When NdRh2In7 [P4/mmm] is calculated with DFT (r2SCAN), the formation enthalpy is -0.4 eV per atom.
When −1.2% strained Rh(111) with a surface layer of Pt and a subsurface layer of Pd (T = 150 °C) is calculated with RPBE energies in a Boltzmann average over cells with 0 to 3 CO, the CO surface coverage is 0.25 ML.
When monoclinic TaReO6 [No. 4] is calculated with hybrid DFT (HSE06), the computed VBM–CBM gap is 2.3 eV.
When tetragonal lead bismuth oxyiodide [No. 107] is calculated with rev-vdW-DF2, the net spin moment is 0.0 μB/atom.
When Mg in Al22Ga8In6N36 is calculated with VASP (PBE+U), the defect level above the VBM is 0.3839 eV, the log₁₀ of the hole capture coefficient Cp is -5.48 cm³/s, the emission energy is 2.52 eV and the electron capture coefficient (radiative) is 0.348 10⁻¹³ cm³/s.
We ran DFT-PBE on CsLiPt3Ga2 [P-4m2] and found that its net spin moment is 0.0 μB/atom.
When the (131) surface of LaSn [Cmcm] is calculated with DFT-PBE, the specific surface energy is 0.8 J/m^2.
We ran the study of adsorption in HSE06+D4 (starting from r2SCAN's structures) on the (110) surface of NbSBr [Imm2] and found that its adsorption energy E_ads of CO calculated using HSE06 with the D4 dispersion correction is -1.02 eV.
We ran r2SCAN+rVV10 on the (210) surface of LaPt [Pm-3m] and found that its specific surface energy is 1.2 J/m^2.
When H|Ge2|Cl at +0.8% strain with 6×10¹² holes per cm² is calculated with our DFT code (LDA, rigid bands), the electric-field-induced band gap shift is -40 meV.
We ran r2SCAN+U, scaled to measurement on monoclinic indium titanate [No. 12] and found that its Mn⁴⁺ R-line energy (r²SCAN+U) is 1.81 eV.
When orthorhombic Cd4BeTe5 [No. 44] is calculated with hybrid DFT (HSE06), the computed VBM–CBM gap is 1.8 eV.
We ran DFT (r2SCAN) on tetragonal Sr2Pt2BBr2 [No. 139] and found that its formation enthalpy is -1.4 eV per atom.
We ran r2SCAN+rVV10 on monoclinic TlPb2Cl7 [No. 12] and found that its calculated density is 5.23 g/cm^3, its E_compound − E_competing phases is 79 meV atom⁻¹ and its cohesive energy of the solid is 2.95 eV per atom.
When Si: the Si(001) surface with 3 Ge and 1 Si added, structure 354cc2 is calculated with our DFT code (PBEsol), the energy change from the start is 0.49 eV.
When trigonal RbVTeO6 [No. 143] is calculated with r2SCAN+U, the calculated density is 4.17 g/cm^3 and the E_compound − E_competing phases is 70 meV atom⁻¹.